Calculated properties

* single Ca atom on freestanding monolayer 1H-MoTe₂ with a V_Mo defect: HSE06+rVV10 on r2SCAN+rVV10 geometries (remark: the same calculation in r2SCAN+rVV10 missed its lab check) adsorption energy at the most stable site, relative to the isolated atom (positive = bound) 5.05 eV, relative energy of the permeation transition state (reference: isolated atom) -2.52 eV, most favorable site energy, adatom on the perfect sheet as reference -3.66 eV, saddle-point energy for permeation through the sheet, relative to an adatom on the pristine sheet -1.13 eV
* nickel monosilicide (Pnma, no. 62), Pt-C complex (substitutional Pt and off-center substitutional C on two Ni sites), MnP-type, 96-site supercell, r = 3.28 Å (lattice-site spacing 2.65 Å), sharing 1 host neighbour(s), C environment 4 Si, 1 Ni: PBEsol on rescaled r2SCAN geometries (remark: not checked against measurements; may include binding to the vacancy beside C; the interaction reaches far, so further shells and periodic images may matter) E_bind (> 0 attractive, < 0 repulsive) 0.254 eV
* elemental ruthenium (P6₃/mmc, no. 194), Ti-Cl complex (substitutional Ti and off-center substitutional Cl on two Ru sites), 96-site cell, d_pair = 3.50 Å, site-to-site distance 3.79 Å, 2 host neighbors in common, CN(Cl–Ru) = 3: DFT (r2SCAN) (remark: this method missed its lab check on indium's pairs in Cu and Ag; may include binding to the vacancy beside Cl) E_bind (> 0 attractive, < 0 repulsive) -0.055 eV
* copper (Fm3̄m, no. 225), Co_Cu + N_i defect complex, 108 atoms in the defect-free supercell: PBEsol on rescaled r2SCAN geometries (remark: not checked against measurements; the functionals find different magnetic states) binding energy of the lowest-energy configuration found (positive = attractive) 0.773 eV
* molybdenum (Im3̄m, no. 229), Si-Cl complex formed by replacing two Mo atoms with one Si and one Cl, 108-site supercell, 3.15 Å apart on lattice sites 2.73 Å apart, no shared host neighbours: DFT (r2SCAN) (remark: this method missed its lab check on indium's pairs in Cu and Ag; may not be converged with the k-mesh) E_bind (> 0 attractive, < 0 repulsive) 0.052 eV
* CuAl2 (I4/mcm), Si-C pair (Si on Cu's site and interstitial C), θ phase structure, 96-site supercell, 3.83 Å apart, sharing 1 host neighbour, C beside 4 Al: PBEsol on rescaled r2SCAN geometries (remark: not checked against measurements; the lone Si has another site of nearly the same energy; may not be converged with the k-mesh) E_bind (> 0 attractive, < 0 repulsive) -0.037 eV
* one B atom on free-standing monolayer h-BN with a six-atom hole (one ring): HSE06-D3(BJ) on r2SCAN+rVV10 geometries (remark: barely checked against measurements) adsorption energy at the most favorable site (isolated-atom reference, positive if exothermic) 6.67 eV, lowest-energy-site energy relative to adsorption on the pristine layer -6.08 eV
* one Se atom on free-standing monolayer h-BN with a four-atom hole (one N and its three neighbours) whose 6 rim atoms each carry one H: HSE06-D3(BJ) on r2SCAN+rVV10 geometries (remark: barely checked against measurements) adsorption energy at the most favorable site (isolated-atom reference, positive if exothermic) 0.74 eV, lowest-energy-site energy relative to adsorption on the pristine layer -0.26 eV
* one Fe atom on free-standing monolayer 1H-WSe2 with O in place of one Se of the upper face: HSE06+rVV10 on r2SCAN+rVV10 geometries (remark: the same calculation in r2SCAN+rVV10 missed its lab check) adsorption energy at the most stable site, relative to the isolated atom (positive = bound) 1.01 eV, relative energy of the permeation transition state (reference: isolated atom) 0.81 eV, most favorable site energy, adatom on the perfect sheet as reference -0.66 eV, saddle-point energy for permeation through the sheet, relative to an adatom on the pristine sheet 1.16 eV
* Sn single atom + V_Se(top) + V_Se(bottom), nearest pair, in free-standing 1T-HfSe₂ monolayer: rev-vdW-DF2 on r2SCAN+rVV10 geometries (remark: the same calculation in r2SCAN+rVV10 missed its lab check; may not be converged; the empty opening is metastable) adsorption energy at the most stable site, relative to the isolated atom (positive = bound) 3.21 eV, relative energy of the permeation transition state (reference: isolated atom) -2.99 eV, most favorable site energy, adatom on the perfect sheet as reference -0.97 eV, saddle-point energy for permeation through the sheet, relative to an adatom on the pristine sheet -0.75 eV
* wolfram (Im3̄m, no. 229), pair of oxygen interstitials, 108-site cell, pair separation 2.11 Å, 2 common host neighbours, 4 W neighbours for each O: DFT (r2SCAN) (remark: not checked against measurements; the interaction reaches far, so further shells and periodic images may matter) E_bind (> 0 attractive, < 0 repulsive) 0.768 eV
* single Cl atom on free-standing 1H-MoS₂ (monolayer), two S vacancies, one per face, at the shortest possible distance: rev-vdW-DF2 on r2SCAN+rVV10 geometries (remark: barely checked against measurements) adsorption energy at the most favorable site (isolated-atom reference, positive if exothermic) 3.67 eV, ΔE relative to ½ Cl₂, deepest site -2.25 eV, lowest-energy-site energy relative to adsorption on the pristine layer -2.68 eV
* Al (Fm-3m), Ru-F pair (Ru on Al's site and F off-centre on a vacant Al site), 108-site supercell, 4.46 Å apart, on lattice sites 4.88 Å apart, sharing 1 host neighbour, F beside 3 Al: PBEsol on rescaled r2SCAN geometries (remark: the same calculation in r2SCAN missed its lab check on indium's pairs in Cu and Ag; may include binding to the vacancy beside F; may not be converged with the k-mesh) E_bind (> 0 attractive, < 0 repulsive) 0.009 eV
* columbium (Im3̄m, no. 229), interstitial-interstitial H–O complex, separated by 4.08 Å, 1 host atom adjacent to both, 4 Nb around H, 6 Nb around O, 108-site supercell: PBEsol on rescaled r2SCAN geometries (remark: not checked against measurements) E_bind (> 0 attractive, < 0 repulsive) 0.064 eV
* elemental rhodium (Fm3̄m, no. 225), Mn_Rh + O_i defect complex, 108 atoms in the defect-free supercell: RPBE on rescaled r2SCAN geometries (remark: not checked against measurements) binding energy of the lowest-energy configuration found (positive = attractive) 0.656 eV
* ruthenium monoaluminide (Pm3̄m, no. 221), interstitial O paired with F sitting off-centre in the Ru vacancy, CsCl-type structure, 108-site supercell: PBEsol on rescaled r2SCAN geometries (remark: not checked against measurements; may include binding to the vacancy beside F) binding energy of the lowest-energy configuration found (positive = attractive) 1.178 eV